Within r2SCAN+rVV10 shifted to the HSE06 gap, rhombohedral Tl₃NbSe₃S (space group R3m) is found to have an ordinary refractive index at 589 nm of 3.16 and a refractive index along the c axis at 589 nm of 3.15. RbNa2TiF6 (space group Pnnm) was studied in r2SCAN+U shifted to the HSE06 gap, where its a-axis refractive index at 589 nm equals 1.43, its RI at 589 nm (along b) equals 1.43 and its refractive index along the c axis at 589 nm equals 1.42. rhombohedral rubidium gallium iodide (RbGaI₂) (space group R3̄m) was studied in r2SCAN+rVV10 shifted to the HSE06 gap, where its ordinary refractive index at 589 nm equals 2.20 and its refractive index along the c axis at 589 nm equals 2.14. Ag2PdCr2O6 (space group C2/m) was studied in r2SCAN+U shifted to the HSE06 gap, where its 589 nm index of refraction with vibration direction nearly normal to (001) equals 2.42, its RI at 589 nm (along b) equals 2.63 and its n(589 nm) at 8° from the a axis equals 2.67. triclinic C₆H₉Br₂IN₂ (space group P1̄) was studied in r2SCAN+rVV10 shifted to the HSE06 gap, where its refractive index at 23° from [001] at a wavelength of 589 nm equals 1.84, its n(589 nm) at 10° from the a axis equals 1.93 and its refractive index at 589 nm for light polarized at 19° to b equals 2.48. monoclinic manganese titanium vanadium oxide (MnTiV₄O₁₂) (space group C2) was studied in r2SCAN+U shifted to the HSE06 gap, where its refractive index at 34° from [001] at a wavelength of 589 nm equals 2.24, its n(589 nm) at 16° from the a axis equals 2.35 and its RI at 589 nm (along b) equals 2.36. Within r2SCAN+U shifted to the HSE06 gap, Mn3VO8 (space group Cmc21) is found to have an a-axis refractive index at 589 nm of 3.04, a RI at 589 nm (along b) of 2.82 and a refractive index along the c axis at 589 nm of 2.75. triclinic Hg(PF₆)Br (space group P1) was studied in r2SCAN+rVV10 shifted to the HSE06 gap, where its refractive index at 589 nm for light polarized at 31° to b equals 1.56, its refractive index at 27° from [001] at a wavelength of 589 nm equals 1.65 and its a-axis refractive index at 589 nm equals 2.13. Within r2SCAN+rVV10 shifted to the HSE06 gap, CsTlRhCl6 (space group P312) is found to have an ordinary refractive index at 589 nm of 0.23 and a refractive index along the c axis at 589 nm of 1.98. Within r2SCAN shifted to the HSE06 gap, tetragonal radium tin oxide (Ra₂SnO₄) (space group I4/mmm) is found to have an ordinary refractive index at 589 nm of 2.01 and a refractive index along the c axis at 589 nm of 2.04. Within r2SCAN+U+rVV10 shifted to the HSE06 gap, monoclinic CoHF₃ (space group P2₁/c) is found to have a refractive index at 36° from [001] at a wavelength of 589 nm of 1.47, a RI at 589 nm (along b) of 1.49 and a n(589 nm) at 35° from the a axis of 1.50. Within r2SCAN shifted to the HSE06 gap, orthorhombic copper molybdenum oxide (Cu₂MoO₄) (space group Fddd) is found to have an a-axis refractive index at 589 nm of 2.91, a RI at 589 nm (along b) of 2.63 and a refractive index along the c axis at 589 nm of 2.98. triclinic C₁₈H₂₀CuN₆O₁₄ (space group P1̄) was studied in r2SCAN+rVV10 shifted to the HSE06 gap, where its refractive index at 589 nm for light polarized at 38° to b equals 1.54, its n(589 nm) at 44° from the a axis equals 1.94 and its refractive index at 43° from [001] at a wavelength of 589 nm equals 2.25. triclinic C₂₅H₂₈N₂O₁₂S₂ (space group P1) was studied in r2SCAN+rVV10 shifted to the HSE06 gap, where its n(589 nm) at 26° from the a axis equals 1.54, its refractive index at 589 nm for light polarized at 41° to b equals 1.80 and its refractive index at 47° from [001] at a wavelength of 589 nm equals 2.09. monoclinic potassium thallium ruthenium chloride (KTlRuCl₆) (space group C2) was studied in r2SCAN+rVV10 shifted to the HSE06 gap, where its n(589 nm) at 31° from the a axis equals 2.18, its RI at 589 nm (along b) equals 2.29 and its refractive index at 20° from [001] at a wavelength of 589 nm equals 2.37. monoclinic cesium strontium vanadium selenide (CsSrVSe₄) (space group P2₁/m) was studied in r2SCAN+rVV10 shifted to the HSE06 gap, where its refractive index at 45° from [001] at a wavelength of 589 nm equals 2.72, its n(589 nm) at 25° from the a axis equals 3.20 and its RI at 589 nm (along b) equals 3.26.